{"compound": "TbNi5Ge3", "space_group": "Pnma, No. 62", "method": "r2SCAN", "average Bader volume per Tb atom [Å³]": 15.7, "average Bader volume per Ni atom [Å³]": 12.5, "average Bader volume per Ge atom [Å³]": 15.1}
{"compound": "HfPd8Sn2", "space_group": "C2/m, No. 12", "method": "r2SCAN", "average Bader volume per Hf atom [Å³]": 12.6, "average Bader volume per Pd atom [Å³]": 16.9, "average Bader volume per Sn atom [Å³]": 16.1}